First-principles data

## tetragonal Zr2NbAu (space group P4/mmm)
WC results
remark: doubtful
average band velocity magnitude at EF: 3.628 10⁵ m/s

## hexagonal TiAuZn (space group P6_3/mmc)
MS2 results
average DOS within approximately ±0.2 eV of the Fermi level: 0.575 states/eV per atom

## tetragonal IrNi (space group P4/mmm)
HSE results
average DOS within approximately ±0.2 eV of the Fermi level: 0.724 states/eV per atom
average band velocity magnitude at EF: 5.368 10⁵ m/s

## tetragonal InTaO4 (space group I4_1/a), cell parameters taken from BiTaO4
evGW@r2SCAN results
theoretical E_gap: 3.89 eV

## orthorhombic BaMnNiSbAs (space group C222_1)
DFT-LDA results
remark: doubtful: it includes the strain energy of another functional's geometry
E_form: -0.48 eV per atom

## tetragonal KRbNa2Se2 (space group P4mm)
GGA-PBEsol results
remark: doubtful
harmonic average of the effective mass of holes over crystal directions: 1.191 m0

## hexagonal HfNbP (space group P-62m)
GGA-PBEsol results
remark: doubtful
ρph(300 K) in the ab plane: 281.3 micro-ohm cm
phonon resistivity ρph parallel to c at room temperature: 84.98 micro-ohm cm
electron-phonon coupling constant λ: 1.471
electron mean free path (EMFP) at room temperature: 1.214 nm

## orthorhombic Sn2S3Se (space group Ima2), biaxially strained by -3% in the (001) plane
PET-MAD-S 1.6 (machine-learned potential) results
ΔE vs. the undeformed cell: 13.64 meV atom⁻¹
average in-plane stress (σxx + σyy)/2 (tensile > 0): -3.072 GPa

## Sc2S3 (space group P21/m)
r²SCAN results
average nearest-neighbor distance around S (CN = 3): 2.554 Å

## orthorhombic Cu2CdGeS2Se2 (space group Fmm2)
SG4 results
E_form: -0.33 eV per atom

## hexagonal Hf2S (space group P6_3/mmc), biaxially strained by -0.75% in the (0001) plane
MS-B86bl results
remark: doubtful
average DOS within approximately ±0.2 eV of the Fermi level: 0.473 states/eV per atom

## ZnSnP2 (space group P-4m2)
GGA-PBEsol results
mean atomic volume: 22.3 Å^3/atom